First-principles data

amorphous InGaZnO4, H atom (of a hydroxyl; nearest O at 0.971 and 2.33 Å; its O has Ga at 2.01 Å (which has 5 O), Zn at 2.01 Å (4 O), Zn at 2.10 Å (5 O)) at interstitial H (charge +1; as a hydroxyl; nearest metals Ga at 2.4 Å, Zn at 2.4 Å, Zn at 2.5 Å, Zn at 2.8 Å and Ga at 2.9 Å)
functional: r2SCAN
remark: such values missed their lab check, which had only other elements; a learned potential made the glass
electric quadrupole coupling constant C_Q of the ²H nucleus: 0.281 MHz
electric-field-gradient (EFG) asymmetry η: 0.06